Compound, System, Theory, Remark, Log10 of the forward rate constant in s⁻¹ (200 °C), Log10 of the forward rate constant in s⁻¹ (300 °C), Log10 of the forward rate constant in s⁻¹ (400 °C), "Log10 of the backward rate constant in s⁻¹ (300 °C, per site at unit coverages)"
"elementary step CH3OH* ⟶ CH2OH* + H* on a Ru(10-15) surface precovered with 2,4-dimethylpentadienyl (C7H11) at 1.2 nm⁻²", "1.69 nm² cell, dmpd: 2,4-dimethylpentadienyl", harmonic transition-state theory on optB88-vdW//rev-vdW-DF2, the same calculation in rev-vdW-DF2 missed its lab check on clean surfaces' barriers, 7.4, 8.2, 8.7, 4.7